An O atom (neighbours In at 2.10 Å (which has 5 O), In at 2.25 Å (6 O), In at 2.25 Å (6 O), In at 2.30 Å (6 O)) in amorphous form of In2O3 (defect-free quenched configuration #1, spectral broadening 1 eV, measured ZnO peak used as the energy calibration standard) was studied in r2SCAN with a full core hole (remark: such values missed their lab check; a learned potential made the glass), where its onset of the O K-edge absorption (where the cross-section reaches 0.25 Mb) equals 531.60 eV, its centroid of the O K-edge absorption (over 528 to 548 eV) equals 537.80 eV, its peak energy of the O K-edge absorption (1st of 2 peaks) equals 533.5 eV and its peak energy of the O K-edge absorption (2nd of 2 peaks) equals 536.9 eV.
the aqueous cleavage of the Si-O bond of Si(OH)3-OC2H5 (a cluster model of deposited SiO2) by HF2⁻ (3 extra explicit H2O, [etchant] = 1 M, associative pathway) was studied in ωB97M-V/SMD//B3LYP-D4 (remark: this method missed its lab check), where its Gibbs energy barrier at 25 °C (largest rise from the reactants or any minimum reached first) equals 46.9 kJ/mol, its log10 of the Eyring rate per bond in s⁻¹ (25 °C, 1 mol/L of etchant) equals 4.6 and its log10 of the second-order Eyring rate constant per bond in L mol⁻¹ s⁻¹ (25 °C, dilute limit) equals 4.6.
Interstitial Al (Al_i) diffusion in zirconium nitride (Fm-3m, #225) was studied in DFT-r2SCAN, where its Bader charge of Al (at the transition state) equals 1.80 e, its magnetic moment of Al (at the transition state) equals 0.0 μB, its relaxation volume (at the transition state) equals 21.1 Å³, its shortest Al-N distance (at the transition state) equals 1.82 Å and its shortest Al-Zr distance (at the transition state) equals 2.27 Å.
Within ωB97X-D3(BJ), gaseous BCl(OH)⁻ (singlet, in loosely held pieces, anion of: chloro(hydroxo)boron) is found to have a zero-point energy of 0.338 eV.
the gas-phase dissociation SnH2(NCMe) → SnH2 + MeCN (NCMe: acetonitrile) was studied in PBE0-D3(BJ)//ωB97X-D3(BJ) (remark: not checked against measurements), where its bond dissociation energy at 0 K equals 0.63 eV.
Within HISS, a Si dangling bond (backed by three Si, a model of the Pb1 centre) near the interface of SiO2/Si(001) interface (0.6 Å into the Si from interface 2, total charge 0, reaction: Si-H + NH3 → Si-NH2 + H2) (remark: one path at one site in one model; an end point may not be fully relaxed; more than one step, with one saddle converged; the path dips below its start; not checked against measurements) is found to have a forward barrier of 0.97 eV.
wurtzite Al0.67Sc0.33N with Mg on 6.25% of the cation sites and compensating vacancies on 2.08% of the N sites (stress-free, one quasi-random Al29Sc16Mg3N47 cell, single domain) was studied in r2SCAN+rVV10 (remark: not checked against measurements), where its elastic constant C11 equals 285 GPa, its elastic constant C12 equals 142 GPa, its elastic constant C13 equals 125 GPa, its elastic constant C33 equals 181 GPa and its elastic constant C44 equals 94 GPa.
Within detailed balance with unit sticking on optB88-vdW//rev-vdW-DF2, the SiH3OH adsorbate on Mo(111) (remark: the same calculation in rev-vdW-DF2 missed its lab check on binding energies) is found to have a log10 of the desorption rate constant in s⁻¹ (200 °C) of -2.0, a log10 of the desorption rate constant in s⁻¹ (300 °C) of 1.3 and a log10 of the desorption rate constant in s⁻¹ (400 °C) of 3.5.
an isolated pair of neutral Se and La atoms (lowest electronic state found, relative to the separate atoms) was studied in scalar-relativistic CCSD(T) (remark: not checked against measurements), where its interaction energy (1 Å apart) equals 230.4 eV, its interaction energy (1.1 Å apart) equals 156.0 eV, its interaction energy (1.2 Å apart) equals 106.2 eV, its interaction energy (1.3 Å apart) equals 72.03 eV, its interaction energy (1.4 Å apart) equals 48.54 eV and its interaction energy (1.6 Å apart) equals 20.01 eV.
gaseous AuMe(CO) (name: carbonyl(methyl)gold) was studied in ωB97M-V without VV10//ωB97X-D3(BJ) (remark: not checked against measurements), where its mean static electronic polarizability equals 9.06 Å³.
Si_Al in alpha-aluminum oxide (R-3c, #167) (defect charge +1, concentration 1e20 cm⁻³, carrier-phonon scattering not included) was studied in PBEsol (partly with r2SCAN force constants) + T-matrix and Boltzmann transport (remark: the same calculation in r2SCAN missed its lab check on dopants that give free carriers; the defect's scattering is probably a little low), where its mean phonon-defect scattering rate (2 THz) equals 0.018 ns⁻¹, its mean phonon-defect scattering rate (3 THz) equals 0.13 ns⁻¹, its mean phonon-defect scattering rate (4 THz) equals 0.59 ns⁻¹, its mean phonon-defect scattering rate (6 THz) equals 9.3 ns⁻¹, its mean phonon-defect scattering rate (8 THz) equals 32 ns⁻¹ and its mean phonon-defect scattering rate (12 THz) equals 56 ns⁻¹.
Within rev-vdW-DF2, the decomposition of N2H4* into NH2NH* and H* over Ir(111) with MeCp preadsorbed at 1.2 × 10¹⁴ cm⁻² (supercell area of 1.61 nm²) (remark: not checked against measurements) is found to have a reaction energy (each species adsorbed separately) of -0.22 eV.
The reaction O-H* + Hf(NMe2)4 → O-Hf(NMe2)3* + HNMe2 (first ligand exchange) on TiN(111), with a full layer of O in the places of the next N, and H on one O in three (0.93 nm² cell) was studied in rev-vdW-DF2//r2SCAN+rVV10 (remark: not checked against measurements), where its reaction energy (from the separated reactants to the separated products, at the best site found) equals -1.64 eV.
Within a collision-limit estimate on ωB97M-V//PBE0-D3(BJ) with Lindemann falloff, the gas-phase reaction Si(CH3)3(OCH(CH2N(CH3)2)(CH3)) → Si(CH3)3(OCH(CH2NCH3)(CH3)) + CH3 (remark: not checked against measurements) is found to have a log10 of an upper bound on the rate constant in s⁻¹ (300 °C, in 100 Pa of N2) of -9.7.
An O atom (neighbours Ga at 1.83 Å (which has 4 O), Zn at 1.87 Å (3 O), In at 2.16 Å (4 O); 2.63 Å from the defect) at an O vacancy holding two H (charge +1; as H2; the missing O was bonded to 1 In, 1 Ga and 1 Zn; nearest metals In at 2.1 Å, Zn at 2.4 Å, Zn at 2.9 Å, Ga at 3.0 Å and Ga at 3.2 Å) in InGaZnO4 (amorphous, quench rate = 3 K/ps) was studied in DFT-r2SCAN (remark: not checked against measurements; a learned potential made the glass; it may ionize in a larger cell; this form is never the stable one in HSE06), where its isotropic ¹⁷O hyperfine coupling equals -100 MHz, its principal ¹⁷O hyperfine value (smallest in size) equals -92.0 MHz, its principal ¹⁷O hyperfine value (middle in size) equals -93.0 MHz and its principal ¹⁷O hyperfine value (largest in size) equals -114 MHz.
CH3O on Si-terminated NbSi2(10-12) was studied in RPBE//rev-vdW-DF2 (remark: the same calculation in rev-vdW-DF2 missed its lab check), where its formation energy (against CH4(g), H2O(g) and H2(g)) equals 0.45 eV.
Within rev-vdW-DF2 with HSE06 band edges, Pt on C's site in 3C-SiC (F-43m) (with the pure elements as reservoirs) (remark: not converged with the cell's size; not checked against measurements) is found to have a formation energy with Fermi level in mid gap of 3.02 eV and a most stable charge with Fermi level in mid gap of 2 e.
t-HfO2 (space group P42/nmc) co-doped with 12.5% Y and 6.25% Ce on cation sites plus 3.12% compensating V_O per O site (σ = 0, single SQS configuration, Hf26Y4Ce2O62) was studied in DFT-r2SCAN (remark: the tetragonal cell is distorted, and is tetragonal only on average), where its shortest edge of the pseudocubic cell equals 5.124 Å, its middle edge of the pseudocubic cell equals 5.149 Å and its longest edge of the pseudocubic cell equals 5.216 Å.
Within rev-vdW-DF2, AlCpI2 adsorbed on Al-terminated Al3Ta(110) is found to have a zero-point energy change on adsorption of -0.02 eV, a net Bader charge on the adsorbate of -1.04 e, a work function change on adsorption (one adsorbate per 1.4 nm²) of 0.00 eV and a highest harmonic wavenumber of the adsorbate of 3131 cm-1.
Within B2GP-PLYP-D3(BJ)//ωB97X-D3(BJ), the gas-phase ion-pair formation e⁻ + C6F14 → n-C3F7⁺ + n-C3F7⁻ + e⁻ (parent molecule: perfluorohexane) (remark: not checked against measurements) is found to have a thermochemical threshold energy at 0 K of 10.75 eV.
the surface reaction CH3C(C)C(C)CH3* + O* ⟶ CH3C(C)C(C)CH2* + OH* on the Ru(10-11) slab was studied in harmonic transition-state theory on RPBE//rev-vdW-DF2, where its log10 of the forward rate constant in s⁻¹ (200 °C, per site at unit coverages) equals 0.5, its log10 of the forward rate constant in s⁻¹ (300 °C, per site at unit coverages) equals 2.6, its log10 of the forward rate constant in s⁻¹ (400 °C, per site at unit coverages) equals 4.0 and its log10 of the backward rate constant in s⁻¹ (300 °C, per site at unit coverages) equals 10.8.
Within ωB97M-V//ωB97X-D3(BJ), gaseous TiCpMe3 (name: (cyclopentadienyl)trimethyltitanium) is found to have a change in the cation's energy on relaxing from the neutral's geometry (the cation is rearranged) of -2.99 eV and a change in the anion's energy on relaxing from the neutral's geometry of -0.43 eV.
Within RPBE on rescaled PBEsol geometries, CoAl (Pm-3m) (remark: not checked against measurements) is found to have a bulk ballistic conductance per area at 300 K (along [011]) of 0.419 ×10¹⁵ S/m².
Within DD-r2SCAN, Au on Ga's site in β-Ga2O3 (C2/m) (in its lowest form at each charge) (remark: not checked against measurements) is found to have a lowest principal value of the elastic dipole (positive if it expands the crystal) (charge +2, Fermi level at the valence band top) of 2.7 eV, a middle principal value of the elastic dipole (positive if it expands the crystal) (charge +2, Fermi level at the valence band top) of 6.2 eV and a highest principal value of the elastic dipole (positive if it expands the crystal) (charge +2, Fermi level at the valence band top) of 7.3 eV.